Computed values

bare Ru(0001), reaction Ru(C6H6)(chd) → Ru(chd)* + C6H6* (Ru(C6H6)(chd) = (benzene)(1,3-cyclohexadiene)ruthenium) at a full inhibitor layer of butanethiol (bound by BuSH → C4H9S* + ½ H2; 5.7 per nm²), 1.57 nm² cell; r2SCAN+rVV10 (remark: not checked against measurements; a surface atom is drawn up, over an unknown barrier; the top may be a constrained point on the way into the layer); ΔE_TS (vs. separated reactants) 6.94 eV; increase in TS energy caused by the inhibitor, relative to the uninhibited surface, each at its best site 10.03 eV
clean tungsten (110) surface, reaction [C3H7O]* + Mo(CO)6 → [C3H7O]Mo(CO)5* + CO at a full inhibitor layer of isopropanol (bound by iPrOH → C3H7O* + ½ H2; 4.0 per nm²), in-plane cell area 1.48 nm²; rev-vdW-DF2//r2SCAN+rVV10 (remark: not checked against measurements; from a constrained structure, not a true saddle; the top may be a constrained point on the way into the layer); ΔE_TS (vs. separated reactants) 1.70 eV
a-Si3N4 slab terminated by NH2 (4.3 nm⁻²) and NH (4.3 nm⁻²), reaction [C2H3O2]* + Mo(C6H6)2 → [C2H3O2]Mo(C6H6)* + C6H6 at a full inhibitor layer of acetic acid (bound by AcOH + NH2* → C2H3O2* + NH3; 4.3 per nm²), in-plane cell area 1.16 nm²; optB88-vdW//r2SCAN+rVV10 (remark: not checked against measurements; a structure isn't fully relaxed; from a constrained structure, not a true saddle; its edge-sharing tetrahedra may be unusually reactive; one patch of a glass that a learned potential made; the slab has a lower form; the true top may be higher); ΔE_TS (vs. separated reactants) -0.12 eV
OH-terminated amorphous SiO2 (4.1 OH nm⁻²), reaction O-H* + Ru(EtCp)2 → O-Ru(EtCp)* + EtCpH (Ru(EtCp)2 = bis(ethylcyclopentadienyl)ruthenium) at a full inhibitor layer of dichlorodimethylsilane (bound by SiMe2Cl2 + H* → SiC2H6Cl* + HCl; 2.8 per nm²), in-plane cell area 1.45 nm²; HSE06-D3(BJ)//r2SCAN+rVV10 (remark: not checked against measurements; one patch of a glass that a learned potential made; the slab has a lower form); ΔE_TS (vs. separated reactants) 1.86 eV; ΔE‡ (from the adsorbed state) 2.55 eV; final-state energy with products adsorbed, relative to reactants at infinite separation 1.46 eV; reaction energy between isolated reactants and isolated products 2.21 eV
clean copper (111) surface, reaction RuCp2 → C10H9Ru* + H* (by C-H scission; RuCp2 = bis(cyclopentadienyl)ruthenium) at a full inhibitor layer of ethanol (bound by EtOH → C2H5O* + ½ H2; 4.7 per nm²), in-plane cell area 1.48 nm²; rev-vdW-DF2//r2SCAN+rVV10 (remark: not checked against measurements; an unconfirmed saddle; the inhibitors move aside, over an unknown barrier); ΔE_TS (vs. separated reactants) 1.37 eV; ΔE‡ (from the adsorbed state) 1.83 eV; increase in TS energy caused by the inhibitor, relative to the uninhibited surface, each at its best site 0.91 eV
clean TiN(100) surface, reaction MoCl5 → MoCl4* + Cl* at a full inhibitor layer of butanethiol (bound by BuSH → C4H9S* + ½ H2; 5.6 per nm²), in-plane cell area 1.78 nm²; rev-vdW-DF2//r2SCAN+rVV10 (remark: not checked against measurements; other bonds change too; the inhibitors move aside, over an unknown barrier; the reference layer relaxed to a lower form; the top may be a constrained point on the way into the layer); ΔE_TS (vs. separated reactants) 2.11 eV; increase in TS energy caused by the inhibitor, relative to the uninhibited surface, each at its best site 6.94 eV
OH-terminated amorphous HfO2 (6.7 OH nm⁻²), reaction [C4H9S]* + HfCp(NMe2)3 → NMe2* + [C4H9S]Hf(C5H5)(NMe2)2 (HfCp(NMe2)3 = (cyclopentadienyl)tris(dimethylamido)hafnium) at a full inhibitor layer of butanethiol (bound by BuSH + OH* → C4H9S* + H2O; 3.3 per nm²), less one molecule per cell,, in-plane cell area 1.19 nm²; HSE06-D3(BJ)//r2SCAN+rVV10 (remark: not checked against measurements; from a constrained structure, not a true saddle; one patch of a glass that a learned potential made; the constraint may raise the top; the products lie above the transition state); ΔE_TS (vs. separated reactants) 0.47 eV
OH-terminated amorphous Al2O3 (7.2 OH nm⁻²), reaction O-H* + MoO2Cl2 → O-MoO2Cl* + HCl at a full inhibitor layer of HCOOH (bound by HCOOH + OH* → CHO2* + H2O; 4.5 per nm²), less one molecule per cell,, in-plane cell area 1.11 nm²; ωB97M-V//r2SCAN+rVV10 (remark: not checked against measurements; an unconfirmed saddle; one patch of a glass that a learned potential made; the slab has a lower form); ΔE_TS (vs. separated reactants) 0.33 eV; ΔE‡ (from the adsorbed state) 1.21 eV
clean molybdenum (110) surface, reaction [C4H9O3P]H* + Mo(NtBu)2(NMe2)2 → [C4H9O3P]Mo(NtBu)2(NMe2)* + HNMe2 (Mo(NtBu)2(NMe2)2 = bis(tert-butylimido)bis(dimethylamido)molybdenum) at a full inhibitor layer of butylphosphonic acid (bound by BuPO3H2 → PC4H10O3* + ½ H2; 5.9 per nm²), in-plane cell area 1.54 nm²; r2SCAN+rVV10 (remark: not checked against measurements; from a constrained structure, not a true saddle); ΔE_TS (vs. separated reactants) 5.84 eV; ΔE‡ (from the adsorbed state) 6.46 eV
hydrogenated amorphous silicon carbonitride (SiCN:H) with 39% H (modelled as Si36N22C28H54), reaction Si-H + HCl → Si-Cl + H2 of one molecule with one Si-H bond, at one 1.49 Å bond picked as typical, with the attacked Si bonded to 2 H and 2 C, and the leaving H to 1 Si; r2SCAN on r2SCAN+rVV10 geometries (remark: barely checked against measurements; the glass is a bond-switching model; probably about 0.2 eV too low, to judge by coupled cluster on molecules); transition-state energy relative to the gas-phase molecule and pristine glass 1.15 eV; E_act with respect to the molecule's most favorable state next to the bond 1.50 eV
a-SiN:H with 20 at.% H (Si44N62H26 model), reaction Si-H + NH3 → Si-NH2 + H2 of one molecule with one Si-H bond, at one 1.48 Å bond selected for a low transition-state energy, attacked Si coordinated by H (1.48 Å) and three N (1.78, 1.81 and 1.82 Å), leaving H by 1 Si; PBE0-D3(BJ) on r2SCAN+rVV10 geometries (remark: barely checked against measurements; the glass is a bond-switching model; probably about 0.2 eV too low, to judge by coupled cluster on molecules); transition-state energy relative to the gas-phase molecule and pristine glass 0.77 eV; E_act with respect to the molecule's most favorable state next to the bond 1.45 eV
a-SiC:H with 42 at.% H (modeled as Si40C44H60), reaction Si-CH3 + NH3 → Si-NH2 + CH4 of one molecule with one Si-CH3 bond, at one 1.87 Å bond picked for a low transition state, with the attacked Si bonded to 1 H and 3 C, and the leaving C to 3 H and 1 Si at angles of 107°, 112° and 114° to the bond; r2SCAN on r2SCAN+rVV10 geometries (remark: barely checked against measurements; the glass is a bond-switching model; probably about 0.2 eV too low, to judge by coupled cluster on molecules); transition-state energy relative to the gas-phase molecule and pristine glass 2.04 eV; E_act with respect to the molecule's most favorable state next to the bond 1.86 eV